First-principles data

r²SCAN+rVV10 predicts that a freestanding (010)-oriented ZrO₂ thin film 4 cation layers thick, cut from the ferroelectric orthorhombic Pca2_1 phase (P ∥ c, 2 H₂O(ads) per face, 27 Å² cell) (remark: not checked against measurements; it may have no barrier to the lower form; only metastable) has a mean Bader charge of the cations in cation layer 1, counted inward from the surface and averaged over the two faces of 2.69 e and a mean Bader charge of the cations in cation layer 2, counted inward from the surface and averaged over the two faces of 2.68 e.